Within r²SCAN+rVV10, the band of the antisymmetric Hf-Cl stretch of Cl bonded to Hf (mixed with the skeletal bend at Si bonded to four O; 2 modes per cell) at the reacting site after the step Si-O-H* + HfCl4 → Si-O-HfCl3* + HCl (earlier: SiCl4 binds at O-H and loses Cl as HCl, then H2O replaces the grafted group's Cl with OH, releasing HCl (three times)) on (101)-oriented alpha-cristobalite SiO<sub>2</sub> with 4.9 Q3 Si-OH surface sites per nm² (1.6 nm² surface cell) (remark: the product may have lower forms) is found to have an average interatomic distance in the bonds that stretch of 2.382 angstrom and a Cartesian harmonic force constant k coupling the two atoms along their bond of 11.0 eV/Å².